DFT results

Crystal & Symmetry & Case & Method & Remark & Result \\
\hline
CaPbNb2O6 & Amm2 & -1.5% uniaxial strain along [100] & PBEsol & doubtful & longest Ca bond length in the first coordination shell 3.082 Å \\
Sr2CaTi3O9 & Cmmm & -1% uniaxial strain along [010] & LDA & - & longest Ca bond length in the first coordination shell 2.729 Å; average strain perpendicular to the loading direction 0.264 % \\
CrB-type calcium monosilicide & - & uniaxial [010] strain of -2% & PBE & - & longest Ca bond length in the first coordination shell 3.916 Å; average strain perpendicular to the loading direction 0.456 % \\
CaCl2-type CaBr2 & Pnnm & +0.5% uniaxial strain along [010] & PBEsol & - & longest Ca bond length in the first coordination shell 2.892 Å; average strain perpendicular to the loading direction -0.211 % \\